formula & system & theory & shortest Hf(adsorbate)-H(surface) bond length [Å] & maximum change in Br–Hf bond length upon adsorption [Å] \\
\hline
HfBr4 on the 2×1 reconstructed Si(100) surface terminated by one H per dimer atom & undissociated, 0.85 molecules/nm² & r2SCAN+rVV10 & 2.37 & 0.020 \\